Calculated properties

With r2SCAN meta-GGA, we obtain for Si4CSn3 [R3m] (at 3 GPa) a change in volume of -3.875 %. With r2SCAN meta-GGA, we obtain for Si1 Ti5 [R32] (P = 7.5 GPa) a change in volume of -5.179 %. With r2SCAN meta-GGA, we obtain for Ta4Pd [I4/m] (at 2.5 GPa) a change in volume of -1.176 %. With r2SCAN meta-GGA, we obtain for Cu7 S5 Se1 Te1 [R3m] (P = 9 GPa) a change in volume of -8.722 %. Calculations on CS2 [P42/mnm] (at 0.5 GPa) with HSE06+D3 yield a change in volume of -10.96 %. Calculations on As1 Ga2 In3 P4 [I-4m2] (P = 1.5 GPa) with HSE06 hybrid DFT yield a change in volume of -2.057 %. With r2SCAN meta-GGA, we obtain for Al1 Au1 B4 [P6/mmm] (P = 6 GPa) a change in volume of -3.223 %. With HSE06+D3, we obtain for tetragonal CHN [I4mm] (P = 1 GPa) a change in volume of -10.94 %. With r2SCAN meta-GGA, we obtain for Mn1 Zn1 Zr2 [P4/mmm] (P = 5 GPa) a change in volume of -3.409 %. With r2SCAN meta-GGA, we obtain for Ba6 Ni5 O15 [R32] (P = 3 GPa) a change in volume of -2.594 %. With DFT (PBEsol), we obtain for tetrataenite (FeNi) (P = 4 GPa) a change in volume of -1.837 %. Calculations on Mn1 Pd6 Ta1 [P4/mmm] (P = 10 GPa) with DFT (PBEsol) yield a change in volume of -4.287 %. Calculations on Hf4 N4 Nb1 [I4/m] (P = 10 GPa) with r2SCAN meta-GGA yield a change in volume of -3.513 %. Calculations on As4 Ga1 In5 P2 [P4mm] (P = 1.5 GPa) with r2SCAN meta-GGA yield a change in volume of -1.867 %. With r2SCAN meta-GGA, we obtain for Ge3 Y5 [P6_3/mcm] (P = 1.5 GPa) a change in volume of -1.934 %. Calculations on Co7Ni2Cu [P3m1] (at 4 GPa) with DFT (PBEsol) yield a change in volume of -1.669 %. With HSE06 hybrid DFT, we obtain for ordered AlSb0.5P0.5 [I-42d] (P = 1 GPa) a change in volume of -1.522 %. Calculations on S1 Te1 [P1] (P = 2 GPa) with DFT (PBEsol) yield a change in volume of -6.558 %. Calculations on Fe6 Ni7 Pt1 [P4/mmm] (P = 4.5 GPa) with r2SCAN meta-GGA yield a change in volume of -2.088 %. Calculations on Ni5Co2Sn [I4/mmm] (at 2.5 GPa) with DFT (PBEsol) yield a change in volume of -1.179 %. With DFT (PBEsol), we obtain for Fe2Pt [P-3m1] (at 20 GPa) a change in volume of -7.552 %. Calculations on Ge4 S1 Sn1 Te4 [R-3m] (P = 2 GPa) with r2SCAN meta-GGA yield a change in volume of -3.505 %. Calculations on S7 Te1 W3 Zr1 [P3m1] (P = 1 GPa) with r2SCAN+D3(BJ) yield a change in volume of -2.116 %. With DFT (PBEsol), we obtain for Fe1 Mn1 Ni1 Pt3 [P4mm] (P = 2 GPa) (remark: not the ground state) a change in volume of -0.946 %. With HSE06+D3, we obtain for 3R-gallium selenide (P = 1.5 GPa) a change in volume of -4.895 %. Calculations on Cr2MoSe4Te2 [P3m1] (at 3 GPa) with r2SCAN+rVV10 (remark: not the ground state; doubtful) yield a change in volume of -6.167 %. With HSE06 hybrid DFT, we obtain for Cd4 Hg2 S3 Se3 [P3m1] (P = 2 GPa) a change in volume of -3.335 %. With r2SCAN+D3(BJ), we obtain for Mo1 Se6 W2 [P-6m2] (P = 1 GPa) a change in volume of -2.257 %. Calculations on Na2ZnSiSe4 [I-4] (at 6 GPa) with HSE06 hybrid DFT yield a change in volume of -16.41 %. With HSE06 hybrid DFT, we obtain for ZnS (zinc sulfide) [P3m1] (P = 4 GPa) a change in volume of -4.698 %. With r2SCAN meta-GGA, we obtain for Co1 Pd1 Pt1 Si3 [P4mm] (P = 5 GPa) a change in volume of -2.411 %. With r2SCAN meta-GGA, we obtain for ordered Sn0.5Ge0.125Si0.375 [P3m1] (P = 3 GPa) a change in volume of -4.813 %.